Simulation summary

* cubic platinum dialuminide (PtAl2) (space group Fm-3m, cubic), (331) surface, outer planes as cut: Al/Al/Pt/Al at depths of 0.0/0.7/1.0/1.4 Å: RPBE//rev-vdW-DF2 (remark: not checked against measurements; the surface reconstructs far from this termination) work function φ 4.0 eV